Calculated properties

thermal ALD of NiSi on Ni/Si-terminated NiSi(010) (axes b < a < c) from Ni(dmap)2, then SiHCl3, then H2 (doses: 10 Pa for 2 s then 100 Pa for 10 s then 100 Pa for 10 s, with 5 s purges, dmap: 1-dimethylamino-2-propoxide) was studied in a mean-field microkinetic model on rev-vdW-DF2 (worse than guessing on published processes) (remark: this model missed its lab check; growth from the precursor alone may be false; the precursor already loosens a ligand as it lands; the model has no sink for the precursor's carbon, so any that stays limits growth; saturation is unsure, as dense layers rebuild the surface; no growth of NiSi, with solid SiO2 favoured; that may be false, as this functional puts deposition too far uphill), where its net Ni growth per cycle at 100 °C equals 0.016 atoms/nm² and its net Si growth per cycle at 100 °C equals 0.0078 atoms/nm².